DFT results

Within r²SCAN, Mo2O3 (R-3c, rhombohedral) is found to have a lattice constant a of 4.642 Å, a lattice constant c of 16.80 Å, a density of 7.625 g/cm³, a mean distance to the nearest neighbour of 2.049 Å, a shortest distance from O to its first shell of neighbours of 2.049 Å and a longest distance from O to its first shell of neighbours of 2.126 Å.
Within HISS, Cu5Si (P-62m, hexagonal) is found to have a bulk modulus of 139 GPa.
Within r²SCAN, BaLu2O3 (P-3m1) is found to have a lowest optical phonon at the zone centre (negative if imaginary) of 69.68 cm⁻¹.
BaHgAsH (P4/nmm) (-0.5% biaxial strain in the (001) plane) was studied in r²SCAN (remark: without LO-TO splitting), where its top optical phonon equals 774 cm⁻¹.
AgB2LiS4 (I-4, tetragonal) was studied in DFT-LDA, where its volume equals 14.7 Å³ per atom.
Within r²SCAN, CoNiSn4 (P4/mmm, tetragonal) is found to have a lattice constant a of 4.365 Å, a lattice constant c of 6.163 Å, a density of 8.378 g/cm³ and a mean distance to the nearest neighbour of 2.666 Å.
Ta2NbN3 (P63/mmc) was studied in GGA-PBEsol, where its bulk modulus equals 345 GPa.
Within r²SCAN, AuCuZr (I4mm, tetragonal) is found to have an elastic constant C13 of 125.8 GPa, an elastic constant C33 of 235.2 GPa, an elastic constant C44 of 54.12 GPa, a Drude plasma energy (mean over directions) of 2.068 eV, a Drude plasma energy (in the basal plane) of 2.283 eV and a Drude plasma energy (along c) of 1.553 eV.
Within r²SCAN, LaCuAs2 (R-3m) is found to have a volume of 21.1 Å³ per atom.
PtSSe5Sn2 (Cm, monoclinic) was studied in rVV10, where its volume equals 25.2 Å³ per atom.
Within GFN1-xTB (tight binding), Si3Sn (R-3m, rhombohedral) is found to have a lowest optical phonon at the zone centre (negative if imaginary) of 41.06 cm⁻¹.
AlAsGaIn2Sb3 (P1, triclinic) ((001) biaxial strain, ε = +2%) was studied in PBEsol0, where its theoretical smallest direct gap equals 1.328 eV, its energy relative to the unstrained cell equals 6.061 meV/atom and its mean in-plane stress, positive in tension equals 1.627 GPa.